First-principles data

With r²SCAN, we obtain for Hf4NbC5 [I4/m] a bulk modulus K of 260 GPa. Calculations on Ge<sub>3</sub>N<sub>4</sub> [I-43d] with r²SCAN yield a bulk modulus K of 206 GPa. Experiment gives Ge3N4 (γ, spinel, Fd-3m) a bulk modulus of 295 GPa (equation of state). Calculations on Ba<sub>2</sub>SrMg [P4/mmm] with r²SCAN yield a bulk modulus K of 12 GPa. Calculations on Ti<sub>2</sub>Fe<sub>2</sub>RhIrAl<sub>2</sub> [P-4m2] with r²SCAN yield a bulk modulus K of 221 GPa. Calculations on LiNbO3-type PbZnO<sub>3</sub> with r²SCAN yield a bulk modulus K of 149 GPa. With r²SCAN, we obtain for ordered Sr<sub>0.8</sub>Ca<sub>0.2</sub>Au [P4/mmm] a bulk modulus K of 46 GPa. With r²SCAN+rVV10, we obtain for NbWSe<sub>4</sub> [P-6m2] a bulk modulus K of 50 GPa. Calculations on MnCo<sub>6</sub>Al<sub>5</sub> [Cmmm] with r²SCAN yield a bulk modulus K of 178 GPa. With r²SCAN, we obtain for MgCo2RhC [P4/mmm] a bulk modulus K of 172 GPa. With r²SCAN, we obtain for Tb<sub>5</sub>Ni<sub>2</sub>In<sub>4</sub> [Pbam] a bulk modulus K of 72 GPa. With r²SCAN, we obtain for Ba<sub>2</sub>Ni<sub>4</sub>Ga<sub>3</sub>Sn [P-4m2] a bulk modulus K of 60 GPa. Calculations on Mg5Tl2 [Ibam] with r²SCAN yield a bulk modulus K of 43 GPa.